First-principles data

crystal; symmetry; case; method; remark; formation energy E_f [eV]
Rb₃KZn₂Ge₂; Pm, no. 6; neutral vacant germanium site (VGe) (site 2 of 2), relative to the pure elements, supercell of 32 atoms; DFT-PBEsol; -; 1.85
Ca₂Mg₅As₃N₂; I4/mmm, no. 139; neutral vacant magnesium site (VMg) (site 2 of 2), relative to the pure elements, supercell of 24 atoms; SG4; doubtful: it includes the strain energy of another functional's geometry; 4.22
In₂Ga₃PSb₄; Cm, no. 8; neutral vacant antimony site (VSb) (next to 3 Ga and 1 In), relative to the pure elements, supercell of 30 atoms; revTPSS; doubtful: it includes the strain energy of another functional's geometry; 2.00
Y₅Ag₂In; I4/mcm, no. 140; neutral oxygen interstitial defect (Oᵢ), relative to the pure elements, supercell of 32 atoms; DFT-HSE06; doubtful: it includes the strain energy of another functional's geometry; -6.36
Na₂LiRhCl₆; R3, no. 146; neutral rhodium-on-sodium antisite defect (RhNa) (site 2 of 2), relative to the pure elements, supercell of 30 atoms; PET-OMat-S (machine-learned potential); -; 4.13
InAlP2; P-4m2; neutral P-on-In antisite, 32-atom cell, from the pure elements; PET-OMAD-S (machine-learned potential); -; 1.83
In₂SbBi; I-42d, no. 122; neutral indium-on-bismuth antisite defect (InBi), relative to the pure elements, supercell of 32 atoms; TPSS; doubtful: it includes the strain energy of another functional's geometry; 0.72
TiNi₇; Fm-3m, no. 225; neutral vacant nickel site (VNi) (next to 10 Ni and 2 Ti), 32-atom host supercell, Ti-rich regime; MACE-MPA-0 (machine-learned potential); -; 1.38
CaFeB; P4/nmm; neutral Ca interstitial, 24-atom cell, from the pure elements; DFT (LDA); doubtful: it includes the strain energy of another functional's geometry; 1.99
GaAl4B3P8; Cm; neutral P vacancy (site 5 of 6), 32-atom cell, from the pure elements; DFT-HSE06; doubtful: it includes the strain energy of another functional's geometry; 2.55
InGaBAs₃; P1, no. 1; neutral vacant indium site (VIn) (site 2 of 2), relative to the pure elements, supercell of 24 atoms; DFT-PBEsol; doubtful; 1.46
Ti₄CSb₂P; P-3m1, no. 164; neutral vacant carbon site (VC), relative to the pure elements, supercell of 32 atoms; DFT-PBEsol; -; 2.59
Al₆P₂As₃Sb; P3m1, no. 156; neutral phosphorus-on-antimony antisite defect (PSb), relative to the pure elements, supercell of 48 atoms; MS0; doubtful: it includes the strain energy of another functional's geometry; -1.50
PtPdAuBi; F-43m, no. 216; neutral vacant palladium site (VPd), relative to the pure elements, supercell of 32 atoms; DFT-r2SCAN; doubtful: it includes the strain energy of another functional's geometry; 0.01
Nb₂VWC₃; R3m, no. 160; neutral tungsten-on-vanadium antisite defect (W_V), relative to the pure elements, supercell of 28 atoms; DFT-r2SCAN; -; 0.66
Co₆Ga₅Al; Cmmm, no. 65; neutral vacant gallium site (VGa) (site 2 of 3), relative to the pure elements, supercell of 36 atoms; DFT-r2SCAN; -; 1.67